O vacancy close to the SiO2/GaN interface for the two polar orientations of GaN, 3.0 Å into the amorphous SiO2 from interface 1, the Ga face, (0001), of GaN against SiO2, total charge 0, reaction: among the atoms of Si-Si + a free H atom, a step that breaks Ga-O and forms Si-H; RPBE (remark: one path at one site in one model; a more direct path may be much lower; the start was held apart, and is no minimum; a doubtful saddle; no saddle lies above both ends; not checked against measurements); forward activation energy: 0.00 eV
regular Si–O bond near the SiO2/4H-SiC interface on the polar faces, model 4, 1.4 Å into the amorphous SiO2 from interface 1, the Si face, (0001), of 4H-SiC against SiO2, total charge 0, reaction: Si-O + H2 → Si-H + H-O; r²SCAN+rVV10 (remark: one path at one site in one model; not checked against measurements); forward activation energy: 2.31 eV; reverse activation energy: 0.90 eV; reaction energy (negative = exothermic): 1.41 eV
ordinary near-interfacial Si-Si bond in atomistic model 3 of SiO2 on a Si(001) substrate, 1.6 Å into the Si from interface 1, total charge 0, reaction: Si-Si + NH3 → Si-NH2 + H-Si; r²SCAN (remark: one path at one site in one model; more than one step, with one saddle converged; not checked against measurements); forward activation energy: 2.77 eV; reverse activation energy: 1.69 eV